- Cd3BeS2Se2 (Cmm2), Ga_Be, 1/4 substitution: DFT (r2SCAN) a 8.161 Å, unit-cell edge length b 8.262 Å, c-axis lattice parameter 5.801 Å, average distance from the dopant site to its 4 nearest neighbors 2.428 Å, atomic volume change ΔΩ/Ω0 2.954 %